First-principles data

When the gas-phase reaction CH3CHCCCH2 → CH2CHCCCH2 + H is calculated with a collision-limit estimate on PBE0-D3(BJ) with Lindemann falloff (remark: not checked against measurements), the upper bound on the rate constant as log10(k/s⁻¹), 300 °C, 100 Pa N$_{2}$ is -11.8.

When the gas-phase reaction Al(CH2CHCH2)(C2H5)2 → Al(CH2CHCH2)(C2H5) + C2H5 is calculated with a collision-limit estimate on ωB97M(2)//PBE0-D3(BJ) with Lindemann falloff (remark: not checked against measurements), the upper bound on the rate constant as log10(k/s⁻¹), 300 °C, 100 Pa N$_{2}$ is -9.1.

When the gas-phase reaction MoOCl2 → MoCl2 + O is calculated with a collision-limit estimate on ωB97M(2)//PBE0-D3(BJ) with Lindemann falloff (remark: not checked against measurements), the upper bound on the rate constant as log10(k/s⁻¹), 300 °C, 100 Pa N$_{2}$ is -46.6.

We ran a collision-limit estimate on ωB97M(2)//PBE0-D3(BJ) with Lindemann falloff on the gas-phase reaction SiF(CH3)3 → SiF(CH3)2 + CH3 (remark: not checked against measurements) and found that its upper bound on the rate constant as log10(k/s⁻¹), 300 °C, 100 Pa N$_{2}$ is -17.8.

We ran a collision-limit estimate on ωB97M(2)//PBE0-D3(BJ) with Lindemann falloff on the gas-phase reaction Al(CH3CH(CH2)CH3)2Cl → Al(CH3CH(CH2)CH3)2 + Cl (remark: not checked against measurements) and found that its upper bound on the rate constant as log10(k/s⁻¹), 300 °C, 100 Pa N$_{2}$ is -30.2.

When the gas-phase reaction Al(C2H5)Br2 → Al(CH2)Br2 + CH3 is calculated with a collision-limit estimate on CCSD(T)//PBE0-D3(BJ) with Lindemann falloff (remark: not checked against measurements), the upper bound on the rate constant as log10(k/s⁻¹), 300 °C, 100 Pa N$_{2}$ is -12.6.

When the gas-phase reaction AlH2(dmap) → AlH2(CH3NCH2CH(CH3)O) + CH3 (dmap: 1-dimethylamino-2-propoxide) is calculated with a collision-limit estimate on ωB97M(2)//PBE0-D3(BJ) with Lindemann falloff (remark: not checked against measurements), the upper bound on the rate constant as log10(k/s⁻¹), 300 °C, 100 Pa N$_{2}$ is -10.8.

We ran a collision-limit estimate on PBE0-D3(BJ) with Lindemann falloff on the gas-phase reaction CH3C(CH2)CCH → CH2C(CH2)CCH + H (remark: not checked against measurements) and found that its upper bound on the rate constant as log10(k/s⁻¹), 300 °C, 100 Pa N$_{2}$ is -16.2.

We ran a collision-limit estimate on r2SCAN-D4//PBE0-D3(BJ) with Lindemann falloff on the gas-phase reaction Ru(C6H6)(tmm) → Ru(tmm) + C6H6 (tmm: trimethylenemethane) (remark: not checked against measurements) and found that its upper bound on the rate constant as log10(k/s⁻¹), 300 °C, 100 Pa N$_{2}$ is -8.2.

When the gas-phase reaction AlH(CH3)Br → Al(CH3)Br + H is calculated with a collision-limit estimate on CCSD(T)//PBE0-D3(BJ) with Lindemann falloff (remark: not checked against measurements), the upper bound on the rate constant as log10(k/s⁻¹), 300 °C, 100 Pa N$_{2}$ is -15.6.

When the gas-phase reaction SiH3N(C(CH3)(NCH3))(CH3) → HMe-amd + SiH2 (HMe-amd: N,N'-dimethylacetamidine) is calculated with transition-state theory on PBE0-D3(BJ) with Lindemann falloff (remark: the same calculation in ωB97M-V missed its lab check on main-group rates; the saddle lies below the separated products), the upper bound on the rate constant as log10(k/s⁻¹), 300 °C, 100 Pa N$_{2}$ is -7.4.

When the gas-phase reaction CH3NCH2 → CH2N + CH3 is calculated with a collision-limit estimate on ωB97M-V//PBE0-D3(BJ) with Lindemann falloff (remark: not checked against measurements), the upper bound on the rate constant as log10(k/s⁻¹), 300 °C, 100 Pa N$_{2}$ is -11.3.

We ran a collision-limit estimate on CCSD(T)//PBE0-D3(BJ) with Lindemann falloff on the gas-phase reaction AlH2(N(CH3)2) → AlH2 + N(CH3)2 (remark: not checked against measurements) and found that its upper bound on the rate constant as log10(k/s⁻¹), 300 °C, 100 Pa N$_{2}$ is -17.6.

We ran a collision-limit estimate on ωB97M-V//PBE0-D3(BJ) with Lindemann falloff on the gas-phase reaction Rh2Cl2(PF3)4 → Rh2Cl2(PF3)3 + PF3 (remark: not checked against measurements) and found that its upper bound on the rate constant as log10(k/s⁻¹), 300 °C, 100 Pa N$_{2}$ is 1.2.

We ran transition-state theory on r2SCAN-D4//PBE0-D3(BJ) with Lindemann falloff on the gas-phase reaction Al(CH3CH(CH2)CH3)2(CH2CHCH2) → AlH(CH3CH(CH2)CH3)(CH2CHCH2) + CH3C(CH2)CH3 (remark: the same calculation in ωB97M-V missed its lab check on main-group rates; a bond opens before this saddle, over an unknown barrier) and found that its upper bound on the rate constant as log10(k/s⁻¹), 300 °C, 100 Pa N$_{2}$ is 3.8.

We ran a collision-limit estimate on r2SCAN-D4//PBE0-D3(BJ) with Lindemann falloff on the gas-phase reaction CH3F → CH3 + F (remark: not checked against measurements) and found that its upper bound on the rate constant as log10(k/s⁻¹), 300 °C, 100 Pa N$_{2}$ is -26.7.

We ran a collision-limit estimate on PBE0-D3(BJ) with Lindemann falloff on the gas-phase reaction Pt(MeCp)(CH3)3 → Pt(CH3)3 + MeCp (remark: not checked against measurements) and found that its upper bound on the rate constant as log10(k/s⁻¹), 300 °C, 100 Pa N$_{2}$ is -5.2.

We ran a collision-limit estimate on r2SCAN-D4//PBE0-D3(BJ) with Lindemann falloff on the gas-phase reaction Al(CH3CH(CH2)CH3)2(CH2CHCH2) → Al(CH3CH(CH2)CH3)2 + CH2CHCH2 (remark: not checked against measurements) and found that its upper bound on the rate constant as log10(k/s⁻¹), 300 °C, 100 Pa N$_{2}$ is -4.7.

When the gas-phase reaction Rh(Me-amd)(CO)2 → Rh(CO)2 + Me-amd (Me-amd: N,N'-dimethylacetamidinate) is calculated with a collision-limit estimate on CCSD(T)//PBE0-D3(BJ) with Lindemann falloff (remark: not checked against measurements; the program warned about an electronic state), the upper bound on the rate constant as log10(k/s⁻¹), 300 °C, 100 Pa N$_{2}$ is -17.5.

We ran a collision-limit estimate on r2SCAN-D4//PBE0-D3(BJ) with Lindemann falloff on the gas-phase reaction TiBr4 → TiBr3 + Br (remark: not checked against measurements) and found that its upper bound on the rate constant as log10(k/s⁻¹), 300 °C, 100 Pa N$_{2}$ is -14.4.

When the gas-phase reaction BHI2 → BI2 + H is calculated with a collision-limit estimate on r2SCAN-D4//PBE0-D3(BJ) with Lindemann falloff (remark: not checked against measurements), the upper bound on the rate constant as log10(k/s⁻¹), 300 °C, 100 Pa N$_{2}$ is -23.6.

When the gas-phase reaction MoO2F → MoOF + O is calculated with a collision-limit estimate on ωB97M-V//PBE0-D3(BJ) with Lindemann falloff (remark: not checked against measurements), the upper bound on the rate constant as log10(k/s⁻¹), 300 °C, 100 Pa N$_{2}$ is -40.0.

When the gas-phase reaction Ir(hfac)(CO)2 → Ir(CF3)(CO)2 + CF3C(O)CHCO (hfac: hexafluoroacetylacetonate) is calculated with transition-state theory on ωB97M(2)//PBE0-D3(BJ) with Lindemann falloff (remark: the same calculation in ωB97M-V missed its lab check on main-group rates; the saddle lies below the separated products; a bond opens before this saddle, over an unknown barrier), the upper bound on the rate constant as log10(k/s⁻¹), 300 °C, 100 Pa N$_{2}$ is -9.7.

When the gas-phase reaction Al(iPr-amd)Cl2 → Al(CH3CH(CH3)NC(CH3)NCHCH3)Cl2 + CH3 (iPr-amd: N,N'-diisopropylacetamidinate) is calculated with a collision-limit estimate on ωB97M(2)//PBE0-D3(BJ) with Lindemann falloff (remark: not checked against measurements), the upper bound on the rate constant as log10(k/s⁻¹), 300 °C, 100 Pa N$_{2}$ is -11.2.

When the gas-phase reaction AlH2(dmap) → AlH2 + dmap (dmap: 1-dimethylamino-2-propoxide) is calculated with a collision-limit estimate on ωB97M(2)//PBE0-D3(BJ) with Lindemann falloff (remark: not checked against measurements), the upper bound on the rate constant as log10(k/s⁻¹), 300 °C, 100 Pa N$_{2}$ is -33.2.

When the gas-phase reaction CH3CH2CH3 → C2H5 + CH3 is calculated with a collision-limit estimate on ωB97M(2)//PBE0-D3(BJ) with Lindemann falloff (remark: not checked against measurements), the upper bound on the rate constant as log10(k/s⁻¹), 300 °C, 100 Pa N$_{2}$ is -14.9.

When the gas-phase reaction CH3NCNCH3 → CH3NCN + CH3 is calculated with a collision-limit estimate on r2SCAN-D4//PBE0-D3(BJ) with Lindemann falloff (remark: not checked against measurements), the upper bound on the rate constant as log10(k/s⁻¹), 300 °C, 100 Pa N$_{2}$ is -6.0.

When the gas-phase reaction tmeda → CH3N(CH3)CH2CH2 + N(CH3)2 (tmeda: tetramethylethylenediamine) is calculated with a collision-limit estimate on CCSD(T)//PBE0-D3(BJ) with Lindemann falloff (remark: not checked against measurements), the upper bound on the rate constant as log10(k/s⁻¹), 300 °C, 100 Pa N$_{2}$ is -8.1.

We ran a collision-limit estimate on PBE0-D3(BJ) with Lindemann falloff on the gas-phase reaction WO2F2 → WOF2 + O (remark: not checked against measurements; the products need a change of spin) and found that its upper bound on the rate constant as log10(k/s⁻¹), 300 °C, 100 Pa N$_{2}$ is -44.3.

We ran a collision-limit estimate on ωB97M-V//PBE0-D3(BJ) with Lindemann falloff on the gas-phase reaction CF2CCHC(CF2)OH → CF2CCC(CF2)OH + H (remark: not checked against measurements) and found that its upper bound on the rate constant as log10(k/s⁻¹), 300 °C, 100 Pa N$_{2}$ is -16.8.

When the gas-phase reaction Ru(cymene)(chd) → Ru(chd) + cymene (chd: 1,3-cyclohexadiene, cymene: p-cymene) is calculated with a collision-limit estimate on ωB97M-V//PBE0-D3(BJ) with Lindemann falloff (remark: not checked against measurements; unsure, as CCSD(T) disagrees), the upper bound on the rate constant as log10(k/s⁻¹), 300 °C, 100 Pa N$_{2}$ is -7.8.

When the gas-phase reaction BH2F → BHF + H is calculated with a collision-limit estimate on PBE0-D3(BJ) with Lindemann falloff (remark: not checked against measurements), the upper bound on the rate constant as log10(k/s⁻¹), 300 °C, 100 Pa N$_{2}$ is -26.4.